Q: What does r²SCAN give for an O atom (neighbours Ga at 1.89 Å (which has 4 O), Zn at 1.91 Å (3 O), Ga at 2.03 Å (3 O); 2.69 Å from the defect) at an O vacancy (charge 0; the missing O was bonded to 2 Ga and 1 Zn; nearest metals Ga at 1.5 Å, Ga at 1.7 Å, Zn at 2.6 Å, Zn at 3.2 Å and Ga at 3.6 Å) in a-Ga-Zn-O (cation ratio Ga:Zn = 2:1) (remark: such values missed their lab check; a learned potential made the glass)?
A: The C_Q (e²qQ/h) of ¹⁷O is 6.84 MHz and the EFG asymmetry parameter η is 0.80.